DFT results

AgPdCaSi2 (I-4m2, tetragonal) by HSEsol → electronic density of states near the Fermi level (within about 0.2 eV) 0.359 states/eV per atom
Sr2Sc2Bi2S (I4/mmm) by hybrid DFT (HSE06) → electronic density of states near the Fermi level (within about 0.2 eV) 0.976 states/eV per atom